- boron carbide (No. 8), Cl substitutional on C, on the 2a site with 4 B neighbours at a mean 1.56 Å: HSE06 shortest Cl–B bond length, q = +3 1.77 Å, displacement of Cl from the lattice site in charge state +3 0.10 Å, shortest Cl–B bond length, q = +2 1.83 Å, displacement of Cl from the lattice site in charge state +2 0.22 Å, shortest Cl–B bond length, q = +1 1.83 Å, displacement of Cl from the lattice site in charge state +1 0.24 Å
- zinc-blende boron arsenide, Cl interstitial: DD-RSH-CAM shortest Cl–B bond length, q = +1 1.72 Å, shortest Cl–B bond length, q = 0 1.80 Å, shortest Cl–B bond length, q = -1 1.79 Å
- c-boron nitride, Cl substitutional on N: HSE06 shortest Cl–B bond length, q = +2 1.86 Å, displacement of Cl from the lattice site in charge state +2 0.00 Å, shortest Cl–B bond length, q = +1 1.83 Å, displacement of Cl from the lattice site in charge state +1 0.01 Å, shortest Cl–B bond length, q = 0 1.82 Å, displacement of Cl from the lattice site in charge state 0 0.03 Å